Simulation summary

Q: What does EV93 give for a neutral Rh vacancy in La2Rh2Pd4B (P4/mmm) (36-atom cell)?
A: The density of states N(E) averaged over approximately EF ± 0.4 eV is 0.192 states/eV per atom.

Task: estimate the r2SCAN result for a Hf(Y) center in YIr2Si2 (Cmme) (1 of 6 replaced).
Answer: density of states N(E) averaged over approximately EF ± 0.4 eV 0.410 states/eV per atom

Q: What does r2SCAN give for CrRh2 (I4_1/amd) (remark: doubtful)?
A: The density of states N(E) averaged over approximately EF ± 0.4 eV is 0.860 states/eV per atom, the spin polarization near the Fermi level is 39.72 % and the highest spin moment of any atom is 2.676 μB.

Task: estimate the MS-PBEl result for a N(C) center in Mn2ZnC (P6_3/mmc) (x_N = 25%).
Answer: density of states N(E) averaged over approximately EF ± 0.4 eV 0.433 states/eV per atom, spin polarization near the Fermi level -34.00 %, net spin magnetization integrated over the cell 17.81 μB and highest spin moment of any atom 2.427 μB

Task: estimate the r²SCAN+SOC result for a Nb(Sc) center in Sc2Zn3In3 (Pmmm) (x_Nb = 25%).
Answer: density of states N(E) averaged over approximately EF ± 0.4 eV 0.345 states/eV per atom

Task: estimate the HSE06 result for a Pt(Ir) center in A15 V3Ir (1 of 8 replaced).
Answer: density of states N(E) averaged over approximately EF ± 0.4 eV 0.464 states/eV per atom

Q: What does r2SCAN give for Pt3Ni5GeSi3 (Pm)?
A: The density of states N(E) averaged over approximately EF ± 0.4 eV is 0.224 states/eV per atom.

Task: estimate the PBEsol result for KAu3Sn3 (Pmmn).
Answer: density of states N(E) averaged over approximately EF ± 0.4 eV 0.339 states/eV per atom

Q: What does HSE06 give for a Pb(Sb) center in CoNi2Sb (P4/mmm) (1 of 8 replaced)?
A: The density of states N(E) averaged over approximately EF ± 0.4 eV is 0.513 states/eV per atom.

Q: What does PBEsol give for Ta2Mo4C5 (P1)?
A: The density of states N(E) averaged over approximately EF ± 0.4 eV is 0.455 states/eV per atom and the mixing enthalpy with respect to C2/m Mo6C5 and C2/m Ta6C5 is -9.189 meV per atom.

Q: What does optB86b-vdW give for a V(Ce)⁰ center in CeNi2P2 (I4/mmm) (25-atom host supercell) (remark: doubtful: the average over energy may be far from the value at the Fermi level itself, and can even change the other way)?
A: The density of states N(E) averaged over approximately EF ± 0.4 eV is 1.517 states/eV per atom.

Q: What does r2SCAN give for a La(Hf) center in Hf4Co7Ge6 (Im-3m) (1 of 8 replaced)?
A: The density of states N(E) averaged over approximately EF ± 0.4 eV is 0.458 states/eV per atom.

Q: What does MS-B86bl give for a neutral S vacancy (site 1 of 3) in a sheet of PtNb2S6 (27-atom cell)?
A: The density of states N(E) averaged over approximately EF ± 0.4 eV is 0.261 states/eV per atom.

Q: What does PBEsol give for Nb3W3Mo (Cm)?
A: The density of states N(E) averaged over approximately EF ± 0.4 eV is 0.601 states/eV per atom.

Task: estimate the r2SCAN result for an Ag(Ir) center in IrGe4 (P3_121) (1 of 6 replaced).
Answer: density of states N(E) averaged over approximately EF ± 0.4 eV 0.216 states/eV per atom

Task: estimate the HISS result for a Si(Ge) center (site 7 of 7) in ordered Sn0.125Ge0.875 (Imm2) (1 of 28 replaced).
Answer: density of states N(E) averaged over approximately EF ± 0.4 eV 0.019 states/eV per atom

Task: estimate the PBEsol result for ordered Na0.75Li0.25RuO2 (C2/m).
Answer: density of states N(E) averaged over approximately EF ± 0.4 eV 0.543 states/eV per atom and mixing enthalpy with respect to Pnnm LiRuO2 and Pnnm NaRuO2 3.080 meV per atom

Q: What does HSE12s give for a Mo(Ti) center in L12 TiRh3 (1 of 8 replaced)?
A: The density of states N(E) averaged over approximately EF ± 0.4 eV is 0.487 states/eV per atom.

Q: What does r2SCAN give for Sc4O5 (I4/m)?
A: The density of states N(E) averaged over approximately EF ± 0.4 eV is 0.306 states/eV per atom.

Q: What does PBEsol give for a neutral Mo vacancy in Ti3Mo2Ni (P4/mmm) (24-atom cell)?
A: The density of states N(E) averaged over approximately EF ± 0.4 eV is 1.071 states/eV per atom.

Task: estimate the HSE03 result for a Si(Ga) center in In2GaAs2Sb (P-3m1) (1 of 4 replaced).
Answer: density of states N(E) averaged over approximately EF ± 0.4 eV 0.397 states/eV per atom

Q: What does r²SCAN+SOC give for a Zn(Cu) center (next to 4 As and 6 Cu) in CaCu4As2 (R-3m) (1 of 16 replaced)?
A: The density of states N(E) averaged over approximately EF ± 0.4 eV is 0.181 states/eV per atom.

Q: What does optB86b-vdW give for Nb2C (diniobium carbide) (P-3m1)?
A: The density of states N(E) averaged over approximately EF ± 0.4 eV is 0.540 states/eV per atom.

Q: What does PBEsol give for a V(As)⁰ center (site 1 of 2) in Sc5TiAs6 (C2/m) (36-atom host supercell)?
A: The density of states N(E) averaged over approximately EF ± 0.4 eV is 0.377 states/eV per atom.

Q: What does WC give for an As(Cu) center in Cu2Al3 (P-3m1) (1 of 12 replaced)?
A: The density of states N(E) averaged over approximately EF ± 0.4 eV is 0.279 states/eV per atom.

Q: What does TM give for Ni3Sn2In (Cmcm)?
A: The density of states N(E) averaged over approximately EF ± 0.4 eV is 0.513 states/eV per atom.

Task: estimate the r2SCAN result for La3ZnCd2Ga9 (F222).
Answer: density of states N(E) averaged over approximately EF ± 0.4 eV 0.292 states/eV per atom and mixing enthalpy with respect to I-4m2 LaZnGa3 and I-4m2 LaCdGa3 1.105 meV per atom

Q: What does r²SCAN+SOC give for LaZr4Se8 (R-3m)?
A: The density of states N(E) averaged over approximately EF ± 0.4 eV is 0.421 states/eV per atom.

Q: What does HSE06+D3(BJ) give for Ni2SeS3 (P-3m1)?
A: The density of states N(E) averaged over approximately EF ± 0.4 eV is 0.284 states/eV per atom.

Q: What does HSE06 give for an As(In)⁰ center (site 2 of 6) in ordered In1.5Al0.5NAs (Pm) (32-atom host supercell)?
A: The density of states N(E) averaged over approximately EF ± 0.4 eV is 0.038 states/eV per atom.

Q: What does BLYP give for Hf3Cu5 (P4/mmm)?
A: The density of states N(E) averaged over approximately EF ± 0.4 eV is 0.580 states/eV per atom.

Task: estimate the r2SCAN result for Sr2Au3Zn4Sn (P-4m2).
Answer: density of states N(E) averaged over approximately EF ± 0.4 eV 0.409 states/eV per atom